Q: What does HSE06 give for substitutional La on the Ba site (La_Ba) in Ba3SnTeS4 (Cmcm) (4c site (0, 0.05, 0.25))?
A: The transition level above valence band (+1/-1) is 1.77 eV and the transition level below conduction band (+1/-1) is 0.99 eV.

Task: estimate the r2SCAN result for the (0 0 1) surface of AlTiN2 (P4/mmm) (top layer AlN, then TiN and, on the other side, top layer TiN, then AlN).
Answer: mean surface energy 1.45 J/m² and mean tensile surface stress averaged over directions 4.7 N/m

Q: What does r2SCAN on a learned potential's paths give for interstitial Ru diffusion in Ru (P63/mmc) (path: the easiest)?
A: The migration barrier is 0.45 eV.

Q: What does r2SCAN+rVV10 with HSE06 band edges give for substitutional Al on the Mg site (Al_Mg) in MgZnSe2 (P-4m2) (at the chemical potential limit most favorable to the defect) (remark: further charges may be stable)?
A: The formation energy with Fermi level in mid gap is -0.49 eV.

Q: What does HSE06 give for the (1 0 -1) surface of monoclinic ErO(OH) (top layer H, then O, from the bulk band edges) (remark: 4f levels left out)?
A: The electron affinity is 0.78 eV.

Q: What does HSE06 give for the (1 1 0) surface of half-Heusler TaRhSn (top layer TaRhSn, then TaRhSn, from the bulk band edges)?
A: The electron affinity is 3.44 eV.

Task: estimate the r2SCAN result for the (0 0 1) surface of CoGa2S4 (I-4) (top layer a half layer of Ga, then 2 S, from the bulk band edges).
Answer: electron affinity 4.63 eV

Task: estimate the r2SCAN result for a randomly mixed alloy of HfxTi1−xO2 (x = 0.75) (P21/c).
Answer: formation energy -3.65 eV/atom